Calculations on NaZn2InTe4 [I-4] (temperature: 300) with r2SCAN yield a c-axis lattice thermal conductivity at 300 K from the Boltzmann transport equation with r2SCAN of 2.06 W/mK.

Calculations on tetragonal MgBeSn₂P₄ [I-4, No. 82] with r2SCAN yield a c-axis lattice thermal conductivity at 300 K from the Boltzmann transport equation with r2SCAN of 20.09 W/mK.

With r2SCAN, we obtain for HgBeSe2 [I-42d] (temperature: 300) a c-axis lattice thermal conductivity at 300 K from the Boltzmann transport equation with r2SCAN of 1.43 W/mK.

Calculations on NdZnSbO [P4/nmm] (temperature: 300) with r2SCAN yield a c-axis lattice thermal conductivity at 300 K from the Boltzmann transport equation with r2SCAN of 1.99 W/mK and an increase in κ_L from natural abundance to isotopically pure at 300 K in r2SCAN of 0.8 %.

Calculations on HfZr2N4 [Pnma] (temperature: 300) with r2SCAN yield a c-axis lattice thermal conductivity at 300 K from the Boltzmann transport equation with r2SCAN of 3.22 W/mK.

Calculations on tetragonal ordered Cd₀.₇₅Zn₀.₂₅Se [I-42m, No. 121] (temperature: 300) with r2SCAN yield a c-axis lattice thermal conductivity at 300 K from the Boltzmann transport equation with r2SCAN of 5.23 W/mK.

With r2SCAN, we obtain for double perovskite Sr₂ScNbO₆ [P2₁/c, No. 14] (temperature: 300) a c-axis lattice thermal conductivity at 300 K from the Boltzmann transport equation with r2SCAN of 3.21 W/mK.

With r²SCAN+rVV10, we obtain for orthorhombic CdAlSbS [Pmn2₁, No. 31] (temperature: 300) a c-axis lattice thermal conductivity at 300 K from the Boltzmann transport equation with r2SCAN of 8.24 W/mK.

Calculations on monoclinic Ca₂Pd₃O₈ [C2/m, No. 12] (temperature: 300) with r²SCAN+rVV10 yield a c-axis lattice thermal conductivity at 300 K from the Boltzmann transport equation with r2SCAN of 21.57 W/mK.

With r2SCAN, we obtain for monoclinic ZnSiAsP [Cc, No. 9] (temperature: 300) a c-axis lattice thermal conductivity at 300 K from the Boltzmann transport equation with r2SCAN of 23.33 W/mK.

Calculations on tetragonal CuZn₂AlTe₄ [I-4, No. 82] (temperature: 300) with r²SCAN+rVV10 yield a c-axis lattice thermal conductivity at 300 K from the Boltzmann transport equation with r2SCAN of 12.28 W/mK.

Calculations on CdGa4As4S [R3m] (temperature: 300) with r2SCAN yield a c-axis lattice thermal conductivity at 300 K from the Boltzmann transport equation with r2SCAN of 9.47 W/mK.